Ag₂Bi₂SeTe₃ (C2/m, monoclinic) was studied in HSE06 hybrid DFT, where its CBM effective mass equals 0.11 m₀.
Ca₂MgNi₂ (Immm, orthorhombic) was studied in PET-OMat-S (machine-learned potential), where its min. optical phonon freq. at Γ (imag. as negative) equals 128.3 cm-1.
Zr₄LiCu (Cmmm, orthorhombic) was studied in r2SCAN meta-GGA, where its average DOS within approximately ±0.2 eV of the Fermi level equals 0.574 states/eV per atom.
Within DFT-LDA, LiTlO₂ (P3m1, trigonal) is found to have a calculated minimum direct energy gap of 1.032 eV.
Within HSE06 hybrid DFT, Ra2SrCaBr8 (C2/m) (+3% uniaxial strain along [010]) is found to have a calculated minimum direct energy gap of 5.290 eV, a strain-induced change in total energy of 1.311 meV atom⁻¹ and an applied uniaxial stress (σ > 0 for tension) of 0.403 GPa.
Within r2SCAN meta-GGA, Cu₂MgSiO₄ (C2/m, monoclinic) is found to have a calculated minimum direct energy gap of 1.948 eV.
Within MACE-MPA-0 (machine-learned potential), Hf₃TiCN₃ (P4/mmm, tetragonal) is found to have an isotropic shear modulus μ (Hill approximation) of 155.7 GPa, a Young's modulus E in the Hill approximation of 393.5 GPa, a stiffness matrix element C11 of 487.6 GPa, a stiffness matrix element C12 of 191.1 GPa, a stiffness matrix element C13 of 154.3 GPa and a stiffness matrix element C33 of 521.5 GPa.
ScNi₅ (F4̄3m, cubic) was studied in r2SCAN meta-GGA, where its cell length a equals 6.611 Å, its density equals 7.780 g cm⁻³, its average nearest-neighbor distance ⟨d_NN⟩ equals 2.459 Å, its shortest center-to-vertex distance in the Sc coordination polyhedron equals 2.743 Å and its longest Sc–X distance (X = first-shell neighbor) equals 2.863 Å.
ScPO₄ (P2₁/c, monoclinic) was studied in WC, where its calculated minimum direct energy gap equals 3.143 eV.
Within DFT-LDA, MgSnO2 (I4mm) (+0.5% biaxial strain in the (100) plane) (remark: without LO-TO splitting) is found to have a highest Γ-point phonon frequency of 593 cm-1.
Within HSE06 hybrid DFT, Sr2YLuAg2Se6 (Cm) (remark: doubtful: it includes the strain energy of another functional's geometry) is found to have an enthalpy of mixing ΔH_mix from the C2/m end members SrYAgSe₃ and SrLuAgSe₃ of -0.004 meV atom⁻¹.
NbSiAs (P4/nmm, tetragonal) (-3% (110) biaxial strain, out-of-plane dimension fixed) was studied in r²SCAN+rVV10, where its average DOS within approximately ±0.2 eV of the Fermi level equals 0.167 states/eV per atom, its strain-induced change in total energy equals 43.87 meV atom⁻¹ and its mean in-plane stress σ_∥ (positive = tensile) equals -15.47 GPa.
Sn₄S₆TeSe (P3m1, trigonal) was studied in DFT-LDA, where its CBM effective mass equals 0.39 m₀.
Within r2SCAN meta-GGA, Ir2CdGa (Cmmm) is found to have a cell volume per atom of 15.2 Å³/atom.
B2S2O9 (C2) was studied in rVV10, where its E_form equals -1.67 eV atom⁻¹.
Within MACE-MPA-0 (machine-learned potential), MnRhTe (F-43m) is found to have an isotropic aggregate V_P of 4.527 km/s, a polycrystalline transverse sound velocity of 2.078 km/s and a Debye temperature from elastic wave velocities of 259.2 K.
ZrTi₄VN₆ (R3, rhombohedral) was studied in r²SCAN+SOC, where its cell volume per atom equals 9.8 Å³/atom.
Ta₅V (P4/mmm, tetragonal) (uniaxial strain ε = +1.5% along [110]) was studied in PET-OMat-S (machine-learned potential), where its min. optical phonon freq. at Γ (imag. as negative) equals 45.43 cm-1.
Hf₂PtS₄Se₂ (P3m1, trigonal) was studied in DFT-LDA (remark: doubtful: it includes the strain energy of another functional's geometry), where its E_form equals -1.21 eV atom⁻¹.
Within HSE06 hybrid DFT, Zr₆NiGa₂ (P6̄2m, hexagonal) (at 2 gigapascals) is found to have a calculated band gap of 0.00 eV.
Within DFT-LDA, Mg₄S₃Te (R3m, rhombohedral) is found to have a calculated minimum direct energy gap of 0.945 eV.
Li₃BN₂ (P4₂/mnm, tetragonal) was studied in SOGGA (remark: without LO-TO splitting), where its highest Γ-point phonon frequency equals 1696 cm-1.
ZnZrF₆ (R3̄, rhombohedral) (uniaxial strain ε = +1.6% along [0001]) was studied in HSE06 hybrid DFT, where its calculated minimum direct energy gap equals 8.776 eV.
Within PET-MAD-S 1.6+D3(BJ) (machine-learned potential), SrMgF₄ (I4₁/a, tetragonal) is found to have an E_form of -4.03 eV atom⁻¹.
Ta₂ZnAl (Amm2, orthorhombic) (ε_biax = +3% in the (001) plane) was studied in r2SCAN meta-GGA, where its average DOS within approximately ±0.2 eV of the Fermi level equals 0.431 states/eV per atom, its mean Fermi velocity ⟨v_F⟩ equals 4.176 10⁵ m/s, its strain-induced change in total energy equals 29.58 meV atom⁻¹ and its mean in-plane stress σ_∥ (positive = tensile) equals 9.410 GPa.
Within r2SCAN meta-GGA, Fe₂Ga₂Ge (P3̄m1, trigonal) (remark: not the ground state) is found to have an average DOS within approximately ±0.2 eV of the Fermi level of 0.510 states/eV per atom, a spin polarization near E_F of -35.22 % and a largest atomic spin magnetic moment of 2.399 Bohr magnetons.
Within r²SCAN+rVV10, Sr2CuO2F2 (I4/mmm) is found to have a cell volume per atom of 13.9 Å³/atom.
Rh₅Cd (P4/mmm, tetragonal) was studied in r2SCAN meta-GGA, where its E_form equals 0.01 eV atom⁻¹.
Mg₂LaScMn₄Al₂ (C222, orthorhombic) was studied in DFT (PBEsol), where its enthalpy of mixing ΔH_mix from the I4̄m2 end members MgLaMn₂Al and MgScMn₂Al equals 13.16 meV atom⁻¹, its Voigt-Reuss-Hill Poisson ratio ν_VRH equals 0.316, its isotropic aggregate V_P equals 5.220 km/s, its polycrystalline transverse sound velocity equals 2.707 km/s and its Debye temperature from elastic wave velocities equals 346.5 K.
Pd₇Cd (Fm3̄m, cubic) (ε = +2.4% along [110], all other strain components zero) was studied in GFN1-xTB (tight binding), where its min. optical phonon freq. at Γ (imag. as negative) equals 58.85 cm-1.
Within r2SCAN meta-GGA, SnB₂Se₄ (I422, tetragonal) is found to have an E_form of -0.21 eV atom⁻¹.
Within evGW0@PBEsol, CdTiSO₆ (P312, trigonal) is found to have a calculated minimum direct energy gap of 4.566 eV.